DFT results

crystal; space group; case; method; remark; result; experiment
monoclinic Hf2S3O; P2_1, #4; (001) biaxial strain, ε = +1.2%; PBE; -; "d_max from O to its first coordination shell 2.119 Å; out-of-plane strain ε⊥ for the (001) orientation -0.912 %"; -
GeSb2SeTe3; -; sheet; PBEsol; doubtful: the k-points may have missed a band edge, or a crossing of bands; computed energy band gap 0.21 eV; -
trigonal LaMg2Ge2; P-3m1, #164; -; PBEsol; -; "DOS within ~0.2 eV of EF 0.541 states/eV per atom; orientationally averaged unscreened plasma frequency 4.260 eV; in-plane Drude plasma frequency 4.253 eV; intraband plasma energy for polarisation parallel to the c axis 4.273 eV; mean ρ0 × λ over crystal directions 15.53 10⁻¹⁶ Ω m²; ρ0λ within the basal plane 15.36 10⁻¹⁶ Ω m²"; -
orthorhombic Re3Fe3Pt2; Amm2, #38; -4.5% strain applied along the [001] axis; PBEsol; -; "lattice constant a 4.263 Å; unit cell dimension b 5.506 Å; lattice constant c 8.828 Å; crystal density 17.89 g/cc; ⟨dNN⟩ 2.502 Å; smallest first-neighbour distance of platinum 2.535 Å"; -
CoAl4; I4/m; +1.6% uniaxial strain along [001]; revTPSS; -; DOS within ~0.2 eV of EF 0.461 states/eV per atom; -
zinc-blende tantalum carbide; -; -; LDA; -; "lattice constant a 4.772 Å; crystal density 11.79 g/cc; ⟨dNN⟩ 2.066 Å"; TaC (fcc, Fm-3m): density = 14.5 g/cm³
orthorhombic NbW2MoS8; Pmm2, #25; -; PBE+D3(BJ); -; atomic volume 17.6 Å³/atom; -
monoclinic Sn5Ge3; Cm, #8; Cm configuration, 50% heteroatomic pairs; PBEsol; -; E_form 0.07 eV/atom; -
rhombohedral WMo; R3, #146; +0.5% strain applied along the [1-100] axis; PBE; -; "lattice constant c 8.742 Å; crystal density 14.33 g/cc; ⟨dNN⟩ 2.603 Å; smallest first-neighbour distance of tungsten 2.528 Å; d_max from W to its first coordination shell 3.118 Å; average lateral strain -0.167 %"; -
monoclinic Cd3HgTe4; Cm, #8; (010) biaxial strain, ε = -0.5%; PBEsol; -; "lattice constant a 16.94 Å; unit cell dimension b 4.618 Å; lattice constant c 7.903 Å; crystal density 6.367 g/cc; ⟨dNN⟩ 2.807 Å; smallest first-neighbour distance of tellurium 2.804 Å"; -
rhombohedral Ga3Al4As7; R3m, #160; R3m configuration, 43% heteroatomic pairs; PET-OMAD-S+D3(BJ) (machine-learned potential); -; E_form -0.32 eV/atom; -
monoclinic In2GaAlAs3P; Cm, #8; -; PBE+D3; -; electron band mass 0.05 mₑ; -
orthorhombic zirconium titanate; Cmmm, #65; +1.5% strain applied along the [010] axis; rigid-ion Morse (force field); -; "E_strained − E_unstrained 4.053 meV atom⁻¹; uniaxial normal stress (compression negative) 7.332 GPa"; -
NbMoCN; R3m; -; r2SCAN; -; computed energy band gap 0.00 eV; -
Ni2SeS; P-6m2; +3% uniaxial strain along [1-100]; AM05; -; "DOS within ~0.2 eV of EF 0.651 states/eV per atom; Fermi-surface average of vF 3.553 10⁵ m/s"; -
orthorhombic Ga3Al2N2Sb3; Imm2, #44; -; PBE; -; DOS within ~0.2 eV of EF 0.152 states/eV per atom; -
MgZn2S2Se; P3m1; -; PET-OMAD-S (machine-learned potential); -; atomic volume 21.3 Å³/atom; -
zinc-blende aluminum arsenide; F-43m, #216; -2.4% strain applied along the [001] axis; PBE0@PBE; -; computed energy band gap 2.57 eV; unstrained AlAs (F-43m): band gap = 2.13 eV (indirect)
triclinic MgP2W2O10; P1, #1; -; PBE; -; "crystal density 5.300 g/cc; ⟨dNN⟩ 1.673 Å; lattice constant a 5.333 Å; unit cell dimension b 5.528 Å; lattice constant c 7.413 Å; average nearest-neighbor distance at the 6-coordinate W site 2.032 Å"; -
rhombohedral Ge3Si3N8; R-3m, #166; -; PBEsol; -; atomic volume 9.1 Å³/atom; -
orthorhombic Ga4AsSb3; Amm2, #38; -; PBE; -; wavenumber of the lowest-lying optical phonon at the Brillouin zone centre (negative if imaginary) 43.26 cm^-1; -
trigonal KInBr2; P-3m1, #164; -; PET-OMAD-S (machine-learned potential); without LO-TO splitting; ω_max(Γ) 128 cm^-1; -
orthorhombic potassium thioantimonate; -; (001) biaxial strain, ε = +2%; PBE; -; "orientationally averaged effective hole mass (harmonic average) 2.003 mₑ; E_strained − E_unstrained 2.096 meV atom⁻¹; average in-plane stress (tensile positive) 0.571 GPa"; -
monoclinic LiCaHSiO4; P2_1, #4; -; PBE0@PBE; -; computed Eg^dir 7.816 eV; -
tetragonal CdPbO2; P4mm, #99; -; LDA; -; computed energy band gap 1.38 eV; -
tetragonal FeCoNi; I4mm, #107; -; PET-OMat-S (machine-learned potential); -; E_form -0.01 eV/atom; -
In3AlN2Sb2; Cmm2; -; PET-MAD-S 1.6 (machine-learned potential); -; atomic volume 22.0 Å³/atom; -
ZnGeN2; P-6m2; -; PBE+D3(BJ); -; E_form 0.66 eV/atom; -
Pb2Cd4Se3Te3; P3m1; -; GLLB-SC; -; computed energy band gap 1.23 eV; -
rhombohedral zinc metasilicate; R32, #155; -; PBEsol; doubtful; orientationally averaged effective hole mass (harmonic average) 1.279 mₑ; -
cobalt(II) chloride; -; sheet, uniaxially strained by +4% along a shortest lattice vector; r2SCAN; -; highest spin magnetic moment among all atomic sites 2.636 Bohr magnetons; -
trigonal Ga2AlPAs2; P3m1, #156; (11-20) biaxial strain, ε = -1.5%; r2SCAN; -; computed Eg^dir 1.594 eV; -